Calculated properties

cubic C in Fd-3m, no. 227, substitutional Na (Na_C), charge 0, spin 3/2, about Td symmetry, nucleus: C with 4 C at 1.54 to 1.55 Å, 2.54 Å from the atom with the most spin, mean of 12 alike
functional: r²SCAN on HSE06 geometries
remark: in a test radical the isotropic part was over 25% off the all-electron value
¹³C Fermi contact term a: 4.13 MHz
dipolar ¹³C hyperfine coupling constant T (A∥ = a_iso + 2T): -0.45 MHz

the aqueous cleavage of the Si-O bond of Si(OSiH3)F2-OSiH3 (a cluster model of SiO2) by H3PO4, 2 further explicit waters, etchant at 1 mol/L, associative path
functional: PBE0-D3(BJ)/SMD//B3LYP-D4
remark: this method missed its lab check; in ωB97M-V/SMD it lies below a neighboring minimum, so is no barrier from that side
ΔG of TS1 for Si-O bond formation at 25 °C with respect to the separate reactants: 28.5 kJ mol⁻¹
ΔG‡(TS2, H transfer) measured from the separated reactants at 25 °C: 49.5 kJ mol⁻¹

silicon (100) surface in the 2×1 reconstruction with one chlorine atom at each end of every dimer, etch step (*Si)2(*SiCl)CCl + HCl(g) → (*Si)2CHCl + *SiCl2 (HCl breaking the C-Si dimer bond; C in place of the reacting Si atom), 1.18 nm² slab model
functional: r²SCAN+rVV10
remark: so low a frequency is only rough
TS imaginary frequency (lower bound): 188 cm⁻¹

rutile-type TiO2 with 1 Sc and 1 P substituted on the Ti sublattice per 16-formula-unit cell, minimum-energy configuration among those examined, no residual stress, sp. gr. Cm, rutile parent-cell axes (a ≤ b)
functional: DFT-PBEsol
remark: not checked against measurements; functionals disagree on whether it's polar; undoped rutile TiO2 comes out much too soft; includes local shifts around the defects
average polar shift of Ti in the a direction: 0.021 Å
average Ti polar off-centering along b: 0.021 Å
average polar displacement of Ti along c: 0.022 Å

amorphous SiO2 with 4.1 F per nm², ligand transfer F* + B(CH3)3 → CH3* + BF(CH3)2, which hands CH3 to a top Si atom (originally bonded to 3 O and 1 F), 1.45 nm² cell
functional: r²SCAN+rVV10
remark: one patch of a glass that a learned potential made; the surface is metastable, as it has a lower form
TS Bader partial charge on the reacting Si atom: 3.32 e
TS Bader partial charge on the reacting F atom: -0.87 e
TS Bader partial charge on the reacting B atom: 2.08 e
TS Bader partial charge on the reacting C atom: -0.84 e

single Rh dopant replacing a host atom 4.2 Å under the Ru(0001) surface
functional: RPBE on rescaled rev-vdW-DF2 geometries
remark: the same calculation in rev-vdW-DF2 missed its lab check on pure metals
ΔE_sub (Rh from Rh(s), Ru to Ru(s)): -0.04 eV

germanium vacancy near the interface of SiO2 with the (001) surface of relaxed Si0.25Ge0.75, 4.7 Å into the Si0.25Ge0.75 from interface 2, site bonded to 3 Ge and 1 Si, Fermi level set to the Si0.25Ge0.75 valence-band maximum, relative to Ge
functional: DFT (r2SCAN)
remark: one site in one model; a nearby site is lower; a lower state of another sort isn't counted; includes a wider rearrangement of the stack; the carrier is trapped on other atoms nearby; not checked against measurements
defect formation energy in charge state +1: 3.52 eV

gaseous Mo(NtBu)2(OH)2, name: bis(tert-butylimido)dihydroxomolybdenum
functional: G0W0@ωB97X-D3(BJ)//ωB97X-D3(BJ)
remark: not checked against measurements
BE of occupied level 1 (levels counted from the highest, degeneracies grouped): 8.8 eV
BE of occupied level 2 (levels counted from the highest, degeneracies grouped): 9.1 eV
BE of occupied level 3 (levels counted from the highest, degeneracies grouped): 9.8 eV
BE of occupied level 4 (levels counted from the highest, degeneracies grouped): 10.0 eV
BE of occupied level 5 (levels counted from the highest, degeneracies grouped): 11.0 eV
BE of occupied level 6 (levels counted from the highest, degeneracies grouped): 12.1 eV

clean (110) surface of molybdenum, band of the symmetric Mo-N stretch of N bonded to two C and two Mo (mixed with the motion of the slab's own bonds; one mode per cell) at the reacting site before the step NMe2* → NMe* + CH3* (earlier: NMe2 is adsorbed alone), A_cell = 1.1 nm²
functional: r²SCAN+rVV10
remark: such values missed their lab check in r2SCAN+rVV10
harmonic frequency: 317 cm⁻¹
harmonic frequency with H replaced by D: 293 cm⁻¹

WF6 on clean Nb(110), molecularly adsorbed at 0.81 per nm²
functional: r²SCAN+rVV10
remark: partly dissociated, with a bond stretched by over 18%; at best metastable, as a reacted form is lower in r2SCAN+rVV10
net Bader charge of the adsorbate: -1.92 e
change in surface work function due to the adsorbate: 0.58 eV

the reaction Ni(iPr-amd)2* → Ni(iPr-amd)* + iPr-amd* on Al/Ni-terminated NiAl(110) precovered with 7.3 CH3 per nm², 1.64 nm² cell, iPr-amd: N,N'-diisopropylacetamidinate
functional: RPBE//rev-vdW-DF2
remark: the barrier may be too high, as the path starts above the reactants' lowest state; only an estimate, as no saddle converged
TS energy vs. gas-phase reactant: 4.65 eV

hydroxylated rutile SnO2(110), with 4.7 terminal OH and 4.7 bridging OH per nm², reaction OH* + AcOH → OAc* + H2O (surface group's replacement), 1.29 nm² cell
functional: rev-vdW-DF2//r²SCAN+rVV10
remark: not checked against measurements; sensitive to the slab's thickness
barrier height referenced to the adsorbed state: 0.99 eV
apparent activation energy (TS relative to the separated reactants): 0.30 eV
reverse activation energy from the adsorbed products: 0.63 eV

wurtzite AlN in P6_3mc, no. 186, Si-Ti pair (Si_Al–Ti_Al), charge +1, C1 symmetry, atom: the defect's Si, with 4 N as neighbours
functional: RPBE at r²SCAN's lattice
largest wavenumber from the one-atom partial Hessian (rest of the lattice frozen): 564 cm⁻¹

amorphous HfO2 on single-layer MoS2, Mo atom (bonded to 5 S at 2.38 to 2.39 Å and 1 Cl at 2.45 Å; bonded to the added Cl; 3.1 Å into the monolayer MoS2 from the other interface) at Cl on S's site with added H (charge +2; 0.6 Å into the monolayer MoS2 from the interface) in a stack
functional: PBEsol ΔSCF on HSE06+D3(BJ) geometries
remark: atoms' shifts narrowly missed their lab check; one small model of the interface
Mo 3d core-level shift from the average line within undefected single-layer MoS2: 0.53 eV
initial-state part of the Mo 3d shift (relative to the mean line inside the monolayer MoS2 without the defect): 0.63 eV
final-state (screening) part of the Mo 3d shift (relative to the mean line inside the monolayer MoS2 without the defect): -0.10 eV

hydroxylated bixbyite Y2O3(111), with 3.1 bridging OH per nm², O atom (in C5H7O2; bonded to C, and to 2 Y of the surface) of reacted acetylacetone (enol) (split into C5H7O2 (on Y) and H (on O)), coverage 0.52 per nm²
functional: r²SCAN ΔSCF on r²SCAN+rVV10 geometries
remark: its lab check passed, but had no case like this; other products may be lower
E_B(O 1s) (adsorbate-free surface E_vac = 0, calibrated to one experimental line): 535.75 eV
O 1s relative binding energy (substrate line set to zero): 2.86 eV
initial-state contribution to the substrate-referenced oxygen 1s binding-energy shift: 2.09 eV
O 1s XPS shift due to final-state effects, measured from the substrate's own peak: 0.77 eV

clean TiN(100) after replacing N with 2 O at 2.8 nm⁻², recoil ejection of TiO3 from the surface, outward-normal kick to the whole TiO3 group incl. shared ligands, 3 Ti-N and 8 O-Ti bonds to the surface, Ti 1.64 Å below the highest atom, 0.71 nm² cell, 0 K, one trajectory, 19.26 eV recoil
functional: r²SCAN molecular dynamics
sphere-integrated magnetic moment on the TiO3 fragment after 8.57 fs: 0.00 μB
sphere-integrated magnetic moment on the TiO3 fragment after 17.62 fs: 0.00 μB
sphere-integrated magnetic moment on the TiO3 fragment after 27.25 fs: 0.00 μB
sphere-integrated magnetic moment on the TiO3 fragment after 39.85 fs: 0.00 μB
sphere-integrated magnetic moment on the TiO3 fragment after 54.91 fs: 0.00 μB
sphere-integrated magnetic moment on the TiO3 fragment after 76.51 fs: 0.75 μB

amorphous In-Ga-Zn oxide (In:Ga:Zn = 4:1:1), O atom (bonded to 2 In and 1 Ga; 3.15 Å from the defect) at an O vacancy (charge 0; the missing O was bonded to 2 In, 1 Ga and 1 Zn; nearest metals Zn at 1.7 Å, Ga at 2.0 Å, In at 2.4 Å, In at 2.6 Å and Ga at 3.2 Å)
functional: DFT (r2SCAN)
remark: such values missed their lab check; a learned potential made the glass
¹⁷O quadrupole coupling constant (C_Q): 5.44 MHz
η_Q: 0.29

gaseous W(CO)4(py), name: tetracarbonyl(pyridine)tungsten
functional: ωB97M-V without VV10//ωB97X-D3(BJ)
remark: not checked against measurements
mean electronic polarisability at zero frequency: 26.9 Å3

gallium zinc oxide (amorphous, 1 Ga per 2 Zn), Ga atom (bonded to 4 O; 3.62 Å from the defect) at an O vacancy (charge +2; the missing O was bonded to 4 Zn; nearest metals Zn at 1.9 Å, Zn at 2.1 Å, Zn at 2.4 Å, Zn at 3.0 Å and Zn at 3.3 Å)
functional: HSE06 on r²SCAN geometries
remark: such values missed their lab check; a learned potential made the glass
gallium-71 quadrupolar coupling C_Q: 19.3 MHz

gaseous GeMeCl3, name: trichloro(methyl)germane
functional: binary-encounter-Bethe (BEB) theory on Hartree-Fock orbitals with an ωB97M-V threshold
remark: this method missed its lab check
maximum total ionisation cross section by electron impact: 14.5 Å²

polar orthorhombic Hf0.5Zr0.5O2 with Sn substituting for 6.25% of the cations, (111)-oriented film, ε = -2% (biaxial), one Hf15Zr15Sn2O64 special quasirandom structure, monodomain, x1 along the long cell axis, x3 along P referenced to fluorite
functional: DFT (r2SCAN)
remark: not checked against measurements
elastic modulus C44: 94 GPa
elastic modulus C55: 95 GPa
elastic modulus C66: 137 GPa

reaction Ir(cod)(Cp)* → Ir(cod)* + (Cp)* on Ir(211) precovered with 5.5 H per nm², 1.82 nm² cell, cod: 1,5-cyclooctadiene
functional: optB88-vdW//rev-vdW-DF2
remark: the same calculation in rev-vdW-DF2 missed its lab check on clean surfaces' barriers; a lower path may have been missed
TS energy vs. gas-phase reactant: -2.68 eV

trimethylchlorosilane adsorbed on clean NiO(100), molecularly adsorbed at 0.73 per nm²
functional: r²SCAN+rVV10
remark: no Hubbard U
net Bader charge of the adsorbate: 0.03 e
vacuum energy level shift on adsorption: -0.59 eV
absolute Hirshfeld spin moment of the adsorbate: 0.04 μB

initially bare monoclinic WO3(001), after adsorbing 1.8 HF per nm², reaction HF(g) → HF(surface, split or whole), 1.08 nm² cell
functional: rev-vdW-DF2//r²SCAN+rVV10
remark: not checked against measurements
ΔE_r averaged over coverage from 0 to this value: -0.87 eV
ΔE_r averaged over the coverage interval starting at 0.9 nm⁻² and ending at this coverage: -1.03 eV